Calculated properties

formula	symmetry	case	method	remark	result
CH<sub>2</sub>CHCHCHCHCHCC + O → CHCHCHCHCHCHCC + OH reaction with all species adsorbed on Cu(111)	-	-	rev-vdW-DF2	-	d<sub>TS</sub>(C-H), breaking bond 1.41 Å; H-O bond length in the transition state (forming bond) 1.25 Å; absolute value of the transition-state imaginary frequency, frozen slab 1502 cm-1; q<sub>Bader</sub>(ads) at the TS -1.78 e; E<sub>ZPE</sub>(TS) − E<sub>ZPE</sub>(IS) -0.18 eV
dissociation of SnF<sub>2</sub>(NH<sub>2</sub>)⁻ into SnF(NH<sub>2</sub>) and F⁻ in the gas phase	-	-	ωB97M-V//ωB97X-D3(BJ)	not checked against measurements	ΔE of dissociation at 0 K 2.81 eV
gas-phase dissociative ionization e⁻ + GeH3(OSiMe3) → GeH3⁺ + OSiMe3 + 2 e⁻	-	-	r2SCAN-D4//ωB97X-D3(BJ)	not checked against measurements	thermochemical onset at 0 K 12.33 eV
amorphous In-Ga-Zn-O (In:Ga:Zn = 3:2:1)	-	In atom (neighbours O at 2.01, 2.13, 2.19 and 2.22 Å; nearest metal Ga at 2.86 Å; 1.91 Å from the defect) with the most spin in its sphere at an O vacancy (charge +1; the missing O was bonded to 3 In and 1 Ga; nearest metals In at 1.9 Å, In at 2.3 Å, In at 2.5 Å, Ga at 2.8 Å and In at 3.8 Å)	HSE06 on r2SCAN geometries	a learned potential made the glass; it may ionize in a larger cell; this form is never the stable one in HSE06	l = 0 component of the spin population in the atom's PAW augmentation sphere 0.087 electrons; spin-up minus spin-down p occupancy of the atom's PAW sphere 0.054 electrons; n<sub>d</sub>↑ − n<sub>d</sub>↓ in the atom's PAW sphere 0.010 electrons
an O vacancy with added 2 F near the interface of amorphous Al2O3 on bixbyite In2O3(001)	-	0.1 Å into the amorphous Al2O3 from interface 1	HSE	one site in one model; a nearby site is lower; a lower state of another sort isn't counted; a lower structure may be missing; not checked against measurements	binding energy (positive if bound) relative to 2 separate atoms of interstitial F 5.2 Å into the amorphous Al2O3 (Fermi level at the VBM of bixbyite In2O3) -0.53 eV; binding energy (positive if bound) relative to 2 separate atoms of interstitial F 5.2 Å into the amorphous Al2O3 (Fermi level at mid-gap of bixbyite In2O3) 2.17 eV; binding energy (positive if bound) relative to 2 separate atoms of interstitial F 5.2 Å into the amorphous Al2O3 (Fermi level at the CBM of bixbyite In2O3) 2.17 eV
(101)-oriented alpha-cristobalite SiO<sub>2</sub> with a silanol number of 4.9 OH/nm2 (all single silanols)	-	reaction O-H* + SiH3(NMe2) → O-SiH3* + HNMe2 (first ligand exchange), A<sub>cell</sub> = 1.63 nm²	HSE06-D3(BJ)//r2SCAN+rVV10 with a ωB97M-V cluster correction	not checked against measurements	E(pre-reaction complex) − E(surface) − E(gas-phase reactant) -0.71 eV; overall reaction energy ΔE (isolated reactants → isolated products) -0.68 eV; pre-desorption reaction energy E<sub>rxn</sub> (vs. separated reactants) -1.43 eV; energy change on desorption of the product molecule (adsorbed → gas) 0.74 eV
reaction Cu(dmap)2* → Cu(CH3N(CH3)CH2CH(CH2)O)(dmap)* + H* on Al-terminated θ-CuAl2(001) precovered with 1.6 dmap per nm²	-	1.83 nm² cell, dmap: 1-dimethylamino-2-propoxide	rev-vdW-DF2	this method missed its lab check on clean surfaces' barriers; the surface itself rearranges; the layer rearranges into a higher form than its reference, and a lower one may exist; a lower path, on which other bonds change too, may exist	transition-state energy relative to the gas-phase reactant -1.05 eV
gas-phase electron-impact dissociative ionization SbOF<sub>2</sub> + e⁻ → O⁺ + SbF<sub>2</sub> + 2e⁻	-	-	CCSD(T)//ωB97X-D3(BJ)	not checked against measurements	thermochemical onset at 0 K 16.68 eV
non-crystalline HfO<sub>2</sub> carrying 6.7 OH per nm² of surface	-	surface O atom (bonded to 2 Hf, and to C of the adsorbate; 1.8 Å below the adsorbate-free surface's top heavy atom) beside reacted CH2 (turned into CH3 (with H from the slab, on O)), coverage 0.84 × 10¹⁴ cm⁻²	r2SCAN on r2SCAN+rVV10 geometries	one small patch, and a learned potential made the glass; other products may be lower	ground-state partial charge on O from Bader analysis -1.25 e; final-state partial charge on O from Bader analysis, including the charge of the core hole -0.73 e
pristine SrO-terminated (001) facet of SrTiO<sub>3</sub> in its tetragonal phase	-	etch step CH2F2(g) → CH2F (on 1 O and 1 Sr) + F (on 2 Sr) (CH2F2 breaking its C-F bond), 1.21 nm² slab cell	transition-state theory on HSE06-D3(BJ)//r2SCAN+rVV10	not checked against measurements	log10 of the rate per empty site in s⁻¹ for gas-phase reactant at 1 Torr crossing the barrier at 25 °C -25.9; log10 of the rate per empty site in s⁻¹ for gas-phase reactant at 1 Torr crossing the barrier at 250 °C -14.0; log10 of the rate per empty site in s⁻¹ for gas-phase reactant at 1 Torr crossing the barrier at 600 °C -7.4; log10 of the surface reaction rate constant in s⁻¹ at 25 °C, from the adsorbed state -23.4; log10 of the surface reaction rate constant in s⁻¹ at 250 °C, from the adsorbed state -8.1; log10 of the surface reaction rate constant in s⁻¹ at 600 °C, from the adsorbed state 0.2
clean a-InGaZnO<sub>4</sub> slab	-	surface Zn atom (bonded to 3 O, and to As of the adsorbate; 1.6 Å below the adsorbate-free surface's top heavy atom) beside intact adsorbed AsH3, coverage 0.86 × 10¹⁴ cm⁻²	r2SCAN ΔSCF on r2SCAN+rVV10 geometries	its lab check passed, but had no case like this; one small patch, and a learned potential made the glass; its calibration, in a metal, may not carry over	E<sub>B</sub>(Zn 2p3/2) (adsorbate-free surface E<sub>vac</sub> = 0, calibrated to one experimental line) 1027.69 eV
atomic H adsorbed on Si-terminated C54-TiSi2(111) precovered with 4.4 CH3CH(CH3)O per nm²	-	1.36 nm² cell	optB88-vdW//rev-vdW-DF2	the same calculation in rev-vdW-DF2 missed its lab check on clean surfaces; the surface itself rearranges; the layer has a lower arrangement that the search missed; the search may have missed a lower arrangement of the layer	formation energy referenced to gas-phase H<sub>2</sub> -0.40 eV; E<sub>ads</sub> − E<sub>ads</sub>(clean surface), positive if weaker -0.15 eV
the gas-phase dissociative ionization e⁻ + W(O)Me → WO + CH3⁺ + 2 e⁻	-	-	ωB97M-V//ωB97X-D3(BJ)	not checked against measurements; a ground state's spin is unsure	thermochemical onset at 0 K 12.40 eV
ScRu<sub>3</sub>C	No. 221	cell and coordinates from the r²SCAN meta-GGA	HSE06 + Boltzmann transport with a constant mean free path	the same calculation in r2SCAN missed its lab check	Hall carrier concentration n<sub>H</sub> at 295 K (from the magnitude of the mean R<sub>H</sub>) 4.22 ×10²² cm⁻³; Hall mobility per nm of mean free path at 295 K 0.970 cm²/(V s)
aqueous cleavage of the Ti-N bond of Ti(OH)3-NHTi(OH)3 (a cluster model of the oxidised surface of a nitride of Ti) by NH2OH (by its O)	-	3 additional explicit water molecules, 1 M etchant, pathway in which the metal first binds the incoming group	ωB97M-V/SMD//B3LYP-D4	this method missed its lab check; the change with temperature is unreliable; rough, as its top isn't a saddle; the metal has fewer neighbors than in many solids, so may react far more easily than its film; the metal may hold too few waters; ωB97M-V's barriers on metals are below measured ones; forms with a further bridge, which can be much lower, were left out	ΔG‡(80 °C, largest rise from reactants or any earlier minimum) 32.4 kJ mol⁻¹; lg(k/s⁻¹) per bond from Eyring theory at 80 °C and c(etchant) = 1 mol/L 8.1
Bi_Cl defect in a free-standing BiOCl monolayer	-	-	HSE	the spin is unsure; such sites, shapes and spins missed their lab check	N_↑ − N_↓ (q = +1) 3 Bohr magnetons
O interstitial in amorphous In-Ga-Zn-O (In:Ga:Zn = 5:1:6)	-	at a site where it rests at charge 0 as a peroxide ion, with O bonded to Zn at 2.05 Å, Zn at 2.16 Å, In at 2.22 Å, and O bonded to Zn at 1.94 Å, Zn at 2.24 Å, In at 2.32 Å, Zn at 2.46 Å	HSE06 (relaxed in HSE06)	a learned potential made the glass; not checked against measurements, and a related check on crystals missed; one site in one model	E<sub>c</sub> − ε(-1/0) 0.23 eV; E<sub>c</sub> − ε(-2/-1) 1.22 eV; ε(-2/0) − E<sub>v</sub> 1.45 eV; ε(-1/0) − E<sub>v</sub> 1.94 eV; ε(-2/-1) − E<sub>v</sub> 0.95 eV
HfO<sub>2</sub>:Sr (Pca2₁, 3.12% cation-site substitution, 1.56% of O sites vacant for charge balance)	-	(111) film with ε<sub>xx</sub> = ε<sub>yy</sub> = +2% in the film plane, one Hf<sub>31</sub>SrO<sub>63</sub> SQS supercell, all polar units switched together via the tetragonal phase	r2SCAN+rVV10	the tetragonal structure is no minimum here, so the path may pass by others	average volume per cation in the transition-state structure 33.78 Å^3; calculated band-gap energy (at the transition state) 4.57 eV
gaseous IrF3Cl⁻	-	triplet, anion of: chlorotrifluoroiridium	B2GP-PLYP-D3(BJ)//ωB97X-D3(BJ)	the singlet is spin-contaminated, so the true gap is probably about twice this	E(singlet) − E(triplet) 0.40 eV
amorphous Ga2O3	-	Ga atom (bonded to 5 O at 1.83 to 2.16 Å), defect-free, quenched sample 4	LAK on r2SCAN geometries	such values missed their lab check; a learned potential made the glass	C_Q(⁷¹Ga) -20.8 MHz
GaF<sub>3</sub>(01-12) surface with one added formula unit of GaF<sub>3</sub>	-	reaction Ga(CH3)* + F* + CH4(g) → Ga(CH3)2* + HF(g) at the added Ga atom (originally bonded to 6 F), 2.01 nm² slab cell	r2SCAN+rVV10	not checked against measurements; a state may be metastable	reaction energy of the ligand's uptake 1.34 eV
first transition state in the aqueous cleavage of the Si-O bond of SiH2(OH)-OSiH3 (a cluster model of hydrogen silsesquioxane) by HF	-	3 further explicit waters, etchant at 1 mol/L, associative path; at this point: Si-F forms and 2 H transfers	B3LYP-D4/C-PCM	-	length of the Si–O bond to the leaving group 1.733 Å; imaginary-mode frequency ν<sub>i</sub> (magnitude) 473 cm-1; forming Si–F bond distance 1.904 Å; forming bond–leaving group bond angle 180 °
TiCl<sub>3</sub>Br⁻(g) → TiCl<sub>3</sub>⁻(g) + Br(g)	-	-	ωB97M-V//ωB97X-D3(BJ)	not checked against measurements; unsure, as CCSD(T) disagrees	ΔE of dissociation at 0 K 3.83 eV
N_O in amorphous In-Ga-Zn-O (In:Ga:Zn = 3:1:1)	-	in place of an O atom that had two Zn neighbors at 1.91 and 1.94 Å and one In neighbor at 2.10 Å	HSE	a learned potential made the glass; not checked against measurements, and a related check on crystals missed; a single hole may be bound too weakly; one site in one model; may include the glass's own relaxation; includes a lasting rearrangement of the glass	U_eff 0.99 eV